DFT results

crystal  space group  functional  density of states within about 0.2 eV of the Fermi energy [states/eV per atom]
Ga5N2P3  Imm2  LDA  0.011